## LaYSc₂Cu₄O₈ (C2/m, monoclinic)
DFT-PBEsol results
remark: doubtful: it relaxed to a cell whose proportions differ from the given one's by over 8%
mixing energy relative to YScCu₂O₄ and LaScCu₂O₄ in the P-3m1 structure: 0.358 meV atom⁻¹
harmonic average of the effective mass of holes over crystal directions: 1.746 m0